DFT results

NiPd2Fe in P4/mmm, +2% biaxial strain in the (001) plane; EAM (force field); strain energy: 2.968 meV/atom; ⟨σ∥⟩ (tension positive): 1.548 GPa
tetragonal VNb2Mn3 in I4/mmm; BEEF-vdW; near-Fermi-level density of states (DOS, window half-width ≈ 0.4 eV): 0.555 states/eV per atom